At the r2SCAN on HSE06 geometries level, Vac_N-Si_B in h-boron nitride (at the measured lattice, charge +1, spin 1/2, about C2 symmetry, nucleus: B with 3 N at 1.44 to 1.47 Å, 2.45 Å from the atom with the most spin, mean of 2 alike) shows a boron-11 quadrupole coupling constant (QCC) of 3.65 MHz and a net spin within the atom's Voronoi cell of 0.006 electrons.

At the PBEsol at r2SCAN's lattice level, Fᵢ-Fᵢ in hexagonal gallium nitride (charge -2, Cs symmetry, local vibrational mode: the highest of 3 found about its light atoms, shared by the defect's F and F, in a phonon gap) (remark: its lab check passed, but had no case like this) shows a vibrational wavenumber in the harmonic approximation using a cell with 72 sites and a single k point of 449 cm-1.

According to PBEsol ΔSCF on r2SCAN+rVV10 geometries, a B atom (in B2H5; bonded to 3 H and B, and to 3 Mo of the surface) of the adsorbed product of the step B2H6 → H* + B2H5* (B2H6 dissociates at its B-H bond) on bare Mo(110) surface (surface coverage 0.89 nm⁻²) (remark: not checked against measurements; the product may have lower forms) has an E_B(B 1s) + Φ(adsorbate-free surface) − E_B(B 1s, B bonded to 4 H and B in B₂H₆ gas) of -2.51 eV.

At the HSE06 on r2SCAN geometries level, an O atom (bonded to 1 In, 1 Ga and 2 Zn; 3.88 Å from the defect) at interstitial H (charge -1; as H on metal; nearest metals In at 1.8 Å, Zn at 2.0 Å, In at 2.6 Å, Ga at 3.0 Å and Ga at 3.2 Å) in amorphous mixed oxide of indium, gallium and zinc in the atomic proportions 4:1:1 (remark: such values missed their lab check; a learned potential made the glass; usually not the lowest form at this charge) shows a ¹⁷O quadrupolar coupling constant C_Q of 2.55 MHz.

At the RPBE-D3//r2SCAN+rVV10 level, dicobalt hexacarbonyl tert-butylacetylene adsorbed on Si0.5Ge0.5(100), with OH on each dimer's Si and H on its Ge, on alternate sides of the row (associative (non-dissociative) adsorption at 0.41 nm⁻²) (remark: not checked against measurements; one random arrangement of the alloy) shows an adsorption energy (negative if bound) of -0.76 eV.

At the PBEsol on HSE06 geometries level, Vac_O-La_Zr in monoclinic zirconia (charge -2, spin 1/2, on the O site with 3 Zr at a mean 2.09 Å, about C1 symmetry, nucleus: Zr with 7 O at 2.06 to 2.26 Å, 3.55 Å from the atom with the most spin) (remark: hardly checked against measurements for such a metal; the orbital term is left out, and may be large; the isotropic part lacks core polarization) shows an anisotropic component (A∥ − A_iso)/2 of the ⁹¹Zr hyperfine tensor of -0.66 MHz.

According to r2SCAN with a full core hole, an O atom (neighbours Ga at 1.86 Å (which has 4 O), In at 2.19 Å (5 O), In at 2.33 Å (5 O), In at 2.36 Å (5 O)) in low-density amorphous structure of InGaZnO₄ at 5.24 grams per cubic centimetre (pristine structure from quench run 5, 1 eV line broadening, absolute energy scale set by the measured peak of ZnO) (remark: such values missed their lab check; a learned potential made the glass) has an O K-edge onset energy (σ = 0.25 Mb) of 531.66 eV, a center of gravity of the O K-edge absorption from 528 to 548 eV of 538.44 eV, an O K-edge XAS peak position (1st of 3 peaks) of 533.3 eV, a photon energy of O K-edge absorption peak 2 of 3 of 537.3 eV and an E_peak (O K-edge absorption, peak 3 of 3) of 539.3 eV.

At the BEEF-vdW on rev-vdW-DF2 geometries level, an ordered monolayer of the alkyne C8H6 (R-C≡CH → RCC* + ½ H2, R = phenyl) on clean nickel (111) surface (grafting density 4.81 molecules/nm², 2 per simulation cell) (remark: this kind of calculation missed its lab check; such changes were mostly too negative) shows a WF shift vs. uncoated substrate of -1.25 eV.

At the r2SCAN+rVV10 level, a C atom (in CH3; bonded to 3 H, and to Ti of the surface) of the adsorbed product of the step InMe3 → InMe2* + Me* on bare TiN (100) substrate (surface coverage 0.86 nm⁻²) (remark: the product may have lower forms) shows an interatomic distance between bonded C and H atoms of 1.10 Å, a length of the C-Ti bond to the substrate of 2.14 Å and a height above the topmost non-hydrogen atom of the adsorbate-free surface of 2.3 Å.

According to B3LYP-D4/C-PCM with 12 explicit outer waters, aqueous-phase [Fe(C₅H₈NO₄)(OH)(H₂O)₃]+ (octahedral, sextet, ligand bound by 1 amine N and 1 carboxyl O, protonated at carboxyl O; ligand, in any protonation state: L-glutamate) has an average bond distance between Fe and the carboxyl O of the ligand of 2.063 Å, an average distance from iron to the coordinated amino nitrogen of 2.161 Å, a d_avg(Fe–OH) of 1.897 Å, a mean Fe–O(H2O) bond length of 2.087 Å, a no. of H-bonds donated to outer H₂O of 8 and a n_HB accepted from outer-shell waters of 5.

According to HSE06 ΔSCF on r2SCAN+rVV10 geometries, a C atom (in C7H15N2, which has no bond to the surface; bonded to 3 H and N; one of 2 alike) of reacted N,N'-dimethyl-2,4-pentanediimine (enamine) (turned into C7H15N2 (with H from the slab, with no bond to the surface)) on hydroxylated α-cristobalite SiO₂(101) (single silanols, 4.9 OH/nm²) (surface coverage 0.61 nm⁻²) (remark: not checked against measurements; other products may be lower) has a core-level C 1s binding-energy shift (relative to C bonded to 3 H and N in gaseous Hnacnac, a mean over 2 such atoms) of 0.65 eV.

According to DD-PBE0 on HSE06 geometries, Si_Ge-N_O in rutile germanium dioxide (charge 0, spin 1/2, about C2v symmetry, nucleus: Si with 5 O at 1.80 to 1.81 Å and 1 N at 1.89 Å, part of the defect, 1.89 Å from the atom with the most spin) has a net spin within the atom's Voronoi cell of -0.008 electrons.

According to r2SCAN+rVV10 with HSE06 band edges, a Cu_Mg center in ordered Mg₀.₇₅Cd₀.₂₅Te (space group P-43m) (chemically ordered alloy) (remark: this method missed its lab check on levels) has a zero-phonon transition energy for electron capture by the q = 0 defect of 1.83 eV, a relaxation energy E_rel (electron capture, initial charge 0) of 0.21 eV, an average phonon energy ⟨ħω⟩ for electron trapping at a defect of charge 0 of 22 meV, a HR factor S, lower limit (e⁻ capture, charge state 0) of 9.7, a classical NMP barrier (e⁻ capture, initial charge state 0) of 3.13 eV and a PL band width W(300 K) for electron capture by the 0 state of 0.25 eV.

According to RPBE, trinickel aluminide (space group Pm-3m) (L12, (111)[1-10] shear, remaining stress components relaxed to zero) has a Cauchy shear stress τ under 14% shear deformation of 4.78 GPa, a Cauchy shear stress τ under 14.9% shear deformation of 4.71 GPa, a Cauchy shear stress τ under 15.8% shear deformation of 4.59 GPa and a Cauchy shear stress τ under 17.5% shear deformation of 4.27 GPa.

At the ωB97X-D3(BJ) level, gas-phase Ir(hfac)(CO)₂ + N₂H₄ ⟶ Ir(NH₂NH)(CO)₂ + Hhfac (Hhfac: hexafluoroacetylacetone (enol), hfac: hexafluoroacetylacetonate) shows an entropy change at 298 K and 1 bar from the separated reactants to the singlet activated complex of step 1 of 2 of -170.8 J/(mol K) and a vibrational zero-point term in H(TS) − H(separated reactants) for elementary step 1 of 2 along the singlet route of 5.8 kJ mol⁻¹.

According to r2SCAN meta-GGA, a free-standing 1.44 nm thick (110) film of RuSi (space group Pm-3m) (7 atomic layers) has a density of states at the Fermi level of 0.255 states/(eV atom).

According to RPBE//rev-vdW-DF2, the reaction CoCl2* → CoCl* + Cl* on Si-terminated CoSi2(111) precovered with 6.3 I per nm² (1.12 nm² cell) (remark: the layer rearranges into a lower form than its reference; the layer has a lower arrangement that the search missed; the saddle has no imaginary mode on a rigid slab; counts from the reactant's rearranged layer; the top may be too high, as its layer is in a higher form than the reactant's) has an E_TS − E_IS, with the adsorbed reactant as initial state of 0.98 eV.

According to r2SCAN meta-GGA, an Arᵢ center in titanium monosilicide (space group Pnma) (argon in its most stable position, adjacent to 3 Ti and 1 Si, with off-site displacement of host Si) has a shortest Ar-Ti interatomic distance of 2.28 Å, a shortest Ar-Si interatomic distance of 2.77 Å and an off-centre distance of argon from the closest ideal silicon site (vacated) of 0.86 Å.

According to r2SCAN meta-GGA, oxygen vacancy (V_O) close to the interface between amorphous ZrO₂ and amorphous Al₂O₃ (interface 1, depth 0.6 Å into a-ZrO₂, 3 zirconium neighbors) (remark: one site in one model; the glass itself may hold the carrier; not converged with the cell's size; the same calculation in HSE06 missed its lab check) has an E_t − E_v (+1/0), a-ZrO₂ of 3.28 eV.

According to HSE06 hybrid DFT, Te_Si-Al_Si in diamond cubic silicon (space group Fd-3m) (charge 0, spin 1/2, about C3v symmetry, nucleus: Al with 3 Si at 2.40 Å and 1 Te at 2.69 Å, part of the defect, 4.27 Å from the atom with the most spin) (remark: the cell is far too small for this state; the isotropic part lacks core polarization) has a smallest-magnitude principal component of A(²⁷Al) of 5.45 MHz, an intermediate-magnitude principal component of A(²⁷Al) of 5.45 MHz and a largest-magnitude principal component of A(²⁷Al) of 9.16 MHz.

At the rev-vdW-DF2//r2SCAN+rVV10 level, the reaction NiH* + F* + SiH4(g) → NiH2* + SiH3F(g) at a top Ni atom (originally bonded to 5 F) on (110) surface of NiF₂ (1.20 nm² supercell) (remark: not checked against measurements; its electronic state is in doubt) shows a reaction energy of the ligand's uptake of -0.29 eV.

According to HSE06 hybrid DFT, a Co_Zn center in zinc-blende ZnTe (minimum-energy configuration at every charge state) (remark: not checked against measurements) has a trap level E_t − E_v (0/1-) of 1.63 eV, a dε(0/-1)/dP, referenced to the VBM of -31 meV/GPa and a ∂(E_CBM − ε(0/-1))/∂P of 140 meV/GPa.

According to ωB97M-V//ωB97X-D3(BJ), the vapor-phase conversion of YCl₃ and CH₃ into YCl₂ and CH₃Cl by an abstraction mechanism has an Eckart transmission coefficient for the highest-energy transition state at 100 °C of 1, an Eckart transmission coefficient for the highest-energy transition state at 200 °C of 1, an Eckart transmission coefficient for the highest-energy transition state at 300 °C of 1 and an Eckart transmission coefficient for the highest-energy transition state at 400 °C of 1.

According to HSE06 hybrid DFT, Ba on Hf's site next to Nb on Hf's site in monoclinic HfO2 (space group P21/c) (charge -2, spin 1/2, about C1 symmetry, nucleus: Ba with 7 O at 2.37 to 2.59 Å, part of the defect, 3.34 Å from the atom with the most spin) (remark: the isotropic part lacks core polarization) has a principal ¹³⁷Ba hyperfine value (smallest in size) of -1.68 MHz, a principal ¹³⁷Ba hyperfine value (middle in size) of -2.67 MHz and a principal ¹³⁷Ba hyperfine value (largest in size) of -3.07 MHz.